First-principles data

compound	case	functional	remark	lower-bound estimate of the decadic logarithm of the uptake-rate ratio of oxidised Cu to SiO<sub>2</sub> at 150 °C	upper limit of log10 of the uptake rate on oxidized Cu over that on SiO<sub>2</sub> at 150 °C
Cu<sub>2</sub>O(100) model of Cu native oxide with 5.6 bridging OH nm⁻² compared with amorphous SiO<sub>2</sub> with 4.1 OH nm⁻²	initial uptake of bis(acetylacetonato)dicarbonylruthenium with no inhibitor, under 10 Pa of precursor	transition-state theory on optB88-vdW//r²SCAN+rVV10 (no better than guessing on published processes)	r2SCAN+rVV10 missed its lab check on sticking probabilities; first steps on ideal surfaces, not a film's selectivity; one patch of a glass that a learned potential made; the limits are for a further step that takes 1 s or no time; the slab has a lower form; this approach missed its lab check on selectivity; uptake on SiO2 is rough; uptake on oxidised Cu is rough	-8.8	-1.2